Computed values

Crystal; Symmetry; System; Theory; Remark; Result
orthorhombic MgAs2; Pna2_1, No. 33; -; MACE-MPA-0 (machine-learned potential); -; "G_Hill 14.39 GPa; E_Hill 39.50 GPa; ω_max(Γ) of the simulation cell 282.1 cm⁻¹; Hill-averaged Poisson ratio 0.373; longitudinal sound velocity vl (polycrystalline) 4.507 km s⁻¹; shear sound speed (polycrystalline) 2.028 km s⁻¹"
monoclinic CdPb4SeS2Te2; C2/m, No. 12; -; SevenNet-0 (machine-learned potential); -; mean atomic volume 29 Å³ per atom
monoclinic RhIrSr2O8; C2, No. 5; -; MACE-MPA-0 (machine-learned potential); -; formation energy per atom -1.6 eV per atom
La8PtPd5; I-4; -; DFT-r2SCAN; -; electronic density of states near the Fermi level (within about 0.4 eV) 0.952 states/eV per atom
monoclinic Al2MgGeO6(100) surface; C2/c, No. 15; 7.9 Å thin film; HISS; -; calculated Eg (direct) 5.861 eV
monoclinic Hg2CdS2Se; C2, No. 5; neutral Hg(i) center, 24-atom supercell, referenced to the pure elements; r²SCAN+D3(BJ); -; energy of formation 1.8 eV
hexagonal PtV3Zr2(10-10) surface; P6_3/mmc, No. 194; 13.2 Å thin film; r²SCAN+SOC; doubtful: it includes the strain energy of another functional's geometry; γ_surf 2.5 J m⁻²
Zr3C; -; (11-20) surface slab, thickness ~8 Å, Ta replacing the outermost Zr atoms; DFT-HSE06; -; electronic density of states near the Fermi level (within about 0.2 eV) 0.801 states/eV per atom